{"formula": "(1 0 0) As4HfZr surface", "sg": "Pmn21", "case": "t_film = 7.3 Å", "xc": "DFT (LDA)", "vacuum work function [eV]": 4.64}
{"formula": "O4SiSn", "case": "(100)-oriented film, roughly 9 angstroms thick, using the ordered phase's crystallographic axes, outermost oxygen atoms replaced by selenium", "xc": "DFT-PBE", "EA [eV]": 4.68}